* AlAg2 [C2/m, monoclinic]: PBEsol+D3 DOS within ~0.2 eV of E_F 0.296 states/eV per atom
* PbSi3 [Fmm2, orthorhombic], in the SnSi3 lattice: PBEsol DOS within ~0.2 eV of E_F 0.068 states/eV per atom
* cubic zirconium trialuminide, 3 GPa: r²SCAN+SOC DOS within ~0.2 eV of E_F 0.425 states/eV per atom, mean magnitude of the group velocity on the Fermi surface 7.508 10⁵ m/s
* Si4C3Ge [P-43m], +3% biaxial strain in the (001) plane: r2SCAN (remark: doubtful: the k-mesh, or the interpolation on it, may be too coarse) DOS within ~0.2 eV of E_F 0.104 states/eV per atom
* Nb4N5 [I4/m, tetragonal], +1.6% isotropic strain within the (001) plane: LAK DOS within ~0.2 eV of E_F 0.239 states/eV per atom
* InCu4Sn [F-43m]: MS1 DOS within ~0.2 eV of E_F 0.235 states/eV per atom
* LaAuSi [Pmmm]: OFR2 DOS within ~0.2 eV of E_F 0.467 states/eV per atom
* CdZnBa4 [Cmmm, orthorhombic]: r²SCAN+SOC DOS within ~0.2 eV of E_F 1.024 states/eV per atom
* PbGeTe4 [I422, tetragonal], +1% (001) biaxial strain, out-of-plane dimension fixed: r2SCAN DOS within ~0.2 eV of E_F 0.118 states/eV per atom, strain energy 2.138 meV/atom, half-trace of the in-plane stress tensor (compression negative) 1.089 GPa
* Pd5TlAs [P4/mmm, tetragonal], in the CdPd5As lattice: HSE06 DOS within ~0.2 eV of E_F 0.131 states/eV per atom
* dizirconium carbide [R-3m, rhombohedral]: PBEsol DOS within ~0.2 eV of E_F 0.500 states/eV per atom, mean magnitude of the group velocity on the Fermi surface 4.001 10⁵ m/s, Voigt–Reuss–Hill shear modulus 71.39 GPa, Hill Young's modulus E_H 180.2 GPa, C11 279.6 GPa, C12 64.61 GPa
* Pd2PtTi [Cmcm, orthorhombic]: PBEsol DOS within ~0.2 eV of E_F 0.341 states/eV per atom, Voigt–Reuss–Hill shear modulus 86.50 GPa, Hill Young's modulus E_H 230.0 GPa, ν_VRH 0.329, longitudinal wave velocity of the polycrystalline aggregate 5.118 km s⁻¹, transverse sound velocity v_t of the polycrystalline aggregate 2.582 km s⁻¹